Calculated properties

Within HISS, Se-decorated O vacancy near the interface of amorphous SiO2 on amorphous InGaZnO4 (0.8 Å from interface 1 on the amorphous InGaZnO4 side) (remark: one site in one model; includes a wider rearrangement of the stack; the same calculation in HSE06 missed its lab check) is found to have a (+4/+3) charge transition level above the VBM of amorphous InGaZnO4 of 1.67 eV and a (+3/+2) charge transition level above the VBM of amorphous InGaZnO4 of 2.04 eV.